With r2SCAN+rVV10, we obtain for LuAlO3 [Pnma] a density of 8.43 g/cm³, an energy above competing phases of -7 meV/atom and a cohesive energy of 7.06 eV/atom. In experiments on it, the density is 8.4 g/cm³ (298 K, Ce-activated).